First-principles data

crystal, symmetry, functional, Young's modulus [GPa]
InMnZn2CuO5, "R3m, rhombohedral", r2SCAN+U, 101
InCdMgCuSe4, "I-4, tetragonal", r2SCAN+rVV10, 50
Rh6FeCu5O13, "P-6m2, hexagonal", r2SCAN+U, 134
Cu3FeGaRh3O9, P3m1, r2SCAN+U, 141
AlGeSe, "R-3m, rhombohedral", r2SCAN+rVV10, 56
WIn3O6, "P-1, triclinic", r2SCAN+U, 163